First-principles data

We ran PBE on NaMgAs (P4/nmm, no. 129) ((001) biaxial strain, ε = -1.2%) and found that its strain along the (001) plane normal is 0.716 %.
We ran PBE on MnZn3 (P4/mmm) (+1.6% biaxial strain in the (001) plane) and found that its strain along the (001) plane normal is -1.704 %.
We ran PBEsol on FePt4Co3 (P-4m2, no. 115) ((001) biaxial strain, ε = -0.75%) and found that its strain along the (001) plane normal is 0.857 %.
When α-NaVO2 ((001) biaxial strain, ε = -1.5%) is calculated with PBEsol (remark: not the ground state), the strain along the (001) plane normal is 1.036 %.
We ran PBE on NaLi2CuTiSe4 (P-42m, no. 111) ((001) biaxial strain, ε = -2%) and found that its strain along the (001) plane normal is 1.287 %.
We ran rev-vdW-DF2 on MnFeSe2 (P-4m2) (-1.2% biaxial strain in the (001) plane) and found that its strain along the (001) plane normal is 0.990 %.
We ran PBE on Ta2Nb2CuAgAl10 (I4/mmm, no. 139) ((001) biaxial strain, ε = +2%) and found that its strain along the (001) plane normal is -1.399 %.
When Ba2ZrPbO6 (P4/mmm, no. 123) ((001) biaxial strain, ε = +2.4%) is calculated with PBEsol, the strain along the (001) plane normal is -1.225 %.